We ran r²SCAN on NaTl$_3$Tc$_2$O$_8$ [C2/m] and found that its calculated band gap with SOC is 0.00 eV.

When Mg$_3$Ir$_3$CuGa$_2$ [P-62m] is calculated with r²SCAN, the calculated band gap with SOC is 0.00 eV.